DFT results

| crystal | space group | case | functional | lattice thermal conductivity along the most conductive direction at 1200 K (BTE, r2SCAN) [W/(m K)] | r2SCAN-BTE orientationally averaged lattice thermal conductivity at 1200 K in the isotopically pure limit [W/(m K)] | proportion of heat-carrying phonon scattering due to four-phonon interactions in an r2SCAN BTE calculation at 1200 K [%] | cutoff MFP giving half of the total lattice thermal conductivity at 1200 K by the BTE with the r2SCAN meta-GGA [nm] | κph,a (1200 K, r2SCAN BTE) [W/(m K)] | lattice contribution to the thermal conductivity along b at 1200 K (Boltzmann transport, r2SCAN meta-GGA) [W/(m K)] |
|---|---|---|---|---|---|---|---|---|---|
| tetragonal C5N4 | I-4, tetragonal | temperature: 1200 | r²SCAN | 56.03 | 56.16 | 7.0 | 23.2 | 55.89 | 55.89 |